According to r2SCAN+rVV10, the NaF (100)/Zn<sub>3</sub>Mo<sub>2</sub>O<sub>9</sub> (10-2) interface has an ideal work of separation (W<sub>sep</sub>) of 0.360 J/m2, a shortest interatomic distance across the interface of 1.97 Å and a potential step due to the interface dipole of -0.883 eV.
According to r2SCAN+rVV10, the In (110)/Ag<sub>2</sub>BaSnS<sub>4</sub> (010) interface, fit 3 (remark: this method failed a lab check: work of separation) has an ideal work of separation (W<sub>sep</sub>) of 0.488 J/m2.
At the r2SCAN+rVV10 level, P6/mmm TaB2(10-12) on Pnma TiSi(110) shows an ideal work of separation (W<sub>sep</sub>) of 3.09 J/m2, a shortest interatomic distance across the interface of 2.29 Å and a contact potential difference (CPD) of 0.0962 eV.
According to r2SCAN+rVV10, the Ti<sub>5</sub>Si<sub>3</sub> (10-10)/In (110) interface has an ideal work of separation (W<sub>sep</sub>) of 2.71 J/m2, a shortest interatomic distance across the interface of 2.72 Å and a contact potential difference (CPD) of -0.240 eV.
According to r2SCAN+rVV10, orthorhombic perovskite-structured CaSnO<sub>3</sub> (001) with an Ir (001) overlayer (remark: this method failed a lab check: a work of adhesion's change between two substrates) has a separation work of 2.28 J/m2, a work of adhesion (lesser of the work of separation and twice the metal surface energy) of 2.28 J/m2 and an angle of contact of 111 degrees.
According to r2SCAN+rVV10, P63/mmc C(0001) on R-3m Ba3As2O8(0001) (remark: this method failed a lab check: work of separation) has an ideal work of separation (W<sub>sep</sub>) of 0.330 J/m2.
According to r2SCAN+rVV10, P41212 TeO2(101) on P-3m1 HfSe2(0001), fit 2 has an ideal work of separation (W<sub>sep</sub>) of 0.253 J/m2, a shortest interatomic distance across the interface of 3.17 Å and a potential step due to the interface dipole of 0.0479 eV.
At the r2SCAN+rVV10 level, Cmc21 Sr2Nb2O7(010) on Pnma YScO3(001) shows an ideal work of separation (W<sub>sep</sub>) of 1.35 J/m2, a shortest interatomic distance across the interface of 2.36 Å and a potential step due to the interface dipole of -0.931 eV.
According to r2SCAN+rVV10, the NiAl (110)/CoSi (110) interface has an ideal work of separation (W<sub>sep</sub>) of 3.00 J/m2, a shortest interatomic distance across the interface of 2.13 Å and a contact potential difference (CPD) of -0.188 eV.
At the r2SCAN+rVV10 level, the SrO<sub>2</sub> (001)/AlN (10-10) interface shows an ideal work of separation (W<sub>sep</sub>) of 1.38 J/m2, a shortest interatomic distance across the interface of 1.55 Å and a potential step due to the interface dipole of -0.939 eV.
According to r2SCAN+rVV10, the Sb<sub>2</sub>S<sub>3</sub> (100)/CaF<sub>2</sub> (110) interface has an ideal work of separation (W<sub>sep</sub>) of 0.281 J/m2, a shortest interatomic distance across the interface of 2.82 Å and a potential step due to the interface dipole of 0.627 eV.
According to r2SCAN+rVV10, the hexagonal MoS<sub>2</sub> (0001)/RuGa<sub>2</sub> (001) interface has an ideal work of separation (W<sub>sep</sub>) of 0.784 J/m2, a shortest interatomic distance across the interface of 2.44 Å and a potential step due to the interface dipole of 0.439 eV.